Computed values

compound & space group & theory & remark & result \\
\hline
CsPbCl2F & Cmmm & DFT (PBE) & - & average distance from Cl to its 2 nearest neighbors 2.917 Å \\
ordered BiSI$_{0.25}$Cl$_{0.75}$ & Pm, monoclinic & r2SCAN+D3(BJ) & - & average distance from Cl to its 2 nearest neighbors 2.898 Å; average distance from I to its 2 nearest neighbors 3.188 Å \\
BrClH$_{4}$MnO$_{2}$ & Cm, monoclinic & DFT (r2SCAN) & not the ground state & average distance from Cl to its 2 nearest neighbors 2.308 Å; average distance from Br to its 2 nearest neighbors 2.295 Å \\
ordered Cd$_{2}$P$_{3}$I$_{0.5}$Cl$_{0.5}$ & C2, monoclinic & DFT (PBE) & - & average distance from Cl to its 2 nearest neighbors 2.721 Å; average distance from I to its 2 nearest neighbors 3.023 Å \\
Hf2Ti2N4BrCl3 & Pm & PBE+D3(BJ) & - & average distance from Cl to its 2 nearest neighbors 2.519 Å; average distance from Br to its 2 nearest neighbors 2.688 Å \\
ClF$_{3}$H$_{2}$In$_{2}$ & Fmmm, orthorhombic & DFT (PBE) & - & average distance from Cl to its 2 nearest neighbors 2.542 Å \\
Cs3Mg3Br7Cl2 & C2/m & DFT (r2SCAN) & - & average distance from Cl to its 2 nearest neighbors 2.478 Å; average distance from Br to its 2 nearest neighbors 2.679 Å \\
Bi2S2BrCl & Pmn21 & PBE+D3(BJ) & - & average distance from Cl to its 2 nearest neighbors 2.911 Å \\
Au$_{4}$Br$_{2}$ClN$_{3}$ & C2, monoclinic & DFT (PBE) & - & average distance from Cl to its 2 nearest neighbors 2.497 Å; average distance from Br to its 2 nearest neighbors 2.598 Å \\